(010) PtPd2Ni3Si3 surface (Amm2, No. 38), thickness t = 15.7 Å; PBEsol; nearest-neighbor distance averaged over all atoms 2.332 Å; slab thickness between the outermost nuclei 14.38 Å; shortest nearest-neighbor distance 2.268 Å
WMoSe4 (P-6m2); LDA+SOC; elastic constant C44 20.76 GPa; isotropic Poisson ratio (VRH) 0.194
Li (Fm-3m), (110) surface, 9.2 Å film; MACE-MPA-0 (machine-learned potential); surface energy 0.48 J m⁻²
alpha′-Ag3In, magnesium on the silver site (MgAg), site fraction 1/24; r2SCAN (remark: doubtful); energy of substitution -0.36 eV